Calculated properties

formula & system & theory & remark & result \\
\hline
Cu2O(100) with 5.6 bridging OH per nm² (a model of copper's native oxide) & reaction Ru(EtCp)2 → C14H17Ru* + H* (by C-H scission, and then H2O leaves to the gas; Ru(EtCp)2 = bis(ethylcyclopentadienyl)ruthenium) at a full inhibitor layer of bis(dimethylamino)dimethylsilane (bound by SiMe2(NMe2)2 + H* → SiC4H12N* + C2H7N; 1.4 per nm²), less one molecule per cell,, 1.43 nm² cell & r²SCAN+rVV10 & - & d(H–O) of the reacting pair at the TS 1.34 Å; d(C–Cu) of the reacting pair at the TS 1.96 Å; d(C–H) of the reacting pair at the TS 1.36 Å; d(O–Cu) of the reacting pair at the TS 2.67 Å \\
bare W(110) & reaction Hf(NMe2)4 → C8H23HfN4* + H* (by C-H scission; Hf(NMe2)4 = tetrakis(dimethylamido)hafnium) at a full inhibitor layer of trichloro(propyl)silane (bound by Si(nPr)Cl3 → SiC3H7* + 3 Cl*; 1.3 per nm²), 1.48 nm² cell, gas at 10 Pa & transition-state theory on rev-vdW-DF2//r²SCAN+rVV10 & not checked against measurements; the inhibitors move aside, over an unknown barrier; with estimated vibrations & log10 of the rate constant from the adsorbed state in s⁻¹ at 250 °C 4.9 \\
reaction of the F⁻ anion with Si(OH)3–OSi(OH)3 (model compound for SiO2) that cleaves the Si–O linkage in water & no further explicit waters, etchant at 1 mol/L, associative path & PBE0-D3(BJ)/SMD//B3LYP-D4 & this method missed its lab check; with so few waters the separated reactants lie too high, so the etchant seems too reactive & Gibbs free energy of the reactant complex relative to the separated reactants at 25 °C -71.2 kJ mol⁻¹; first transition-state free energy referenced to the reactants at infinite separation (silicon–fluorine bond formation, 25 °C) -38.9 kJ mol⁻¹; Gibbs energy of the addition intermediate at 25 °C measured from the isolated reactants -59.8 kJ mol⁻¹; relative free energy of TS2 at 25 °C (Si-O cleavage, separated reactants taken as zero) -23.4 kJ mol⁻¹; ΔG(separated reactants → product complex) at 25 °C -41.5 kJ mol⁻¹ \\
bare m-ZrO2(-111) surface & surface Zr atom (bonded to 6 O, and to F of the adsorbate; 1.3 Å below the adsorbate-free surface's top heavy atom; one of 2 alike) beside reacted SiF4 (split into F3Si (on O and Zr) and F (on Zr)), coverage 0.75 per nm² & PBEsol ΔSCF on r²SCAN+rVV10 geometries & its lab check passed, but had no case like this; other products may be lower; less sure for a transition metal in a compound & ΔBE(Zr 3d5/2) vs. the substrate peak 0.12 eV \\
wurtzite GaN & copper interstitial, charge +1, no free-carrier scattering, 1e20 defects/cm³, averaged over directions & r²SCAN + T-matrix and Boltzmann transport & this method missed its lab check on dopants that give free carriers; the defect's scattering is probably a little low & lattice thermal conductivity at 300 K with defect scattering from force-constant changes only (defect mass neglected) 131 W/mK \\
gas-phase dissociative electron attachment e⁻ + SiCl2(py) → SiCl(py)⁻ + Cl & py: pyridine & PBE0-D3(BJ)//ωB97X-D3(BJ) & not checked against measurements & Eth (thermochemical, 0 K) 3.04 eV \\
bare GaSb(110) surface & surface Sb atom (bonded to 3 Ga; level with the surface's top heavy atom; one of 6 alike) & r²SCAN on r²SCAN+rVV10 geometries & - & ground-state partial charge on Sb from Bader analysis -0.29 e \\
Si-Ge oxidation reaction of Si(GeH3)2(OH)-GeH3 (a molecular model of SiGe) with aqueous peroxyacetic acid & 3 further explicit waters, etchant at 1 mol/L, multistep oxidation & PBE0-D3(BJ)/SMD//B3LYP-D4 & this method missed its lab check; the change with temperature is unreliable; ωB97M-V's barriers for Ge and SiGe are far above those from measured etch rates & lg(k/s⁻¹) per bond from Eyring theory at 80 °C and c(etchant) = 1 mol/L -0.5 \\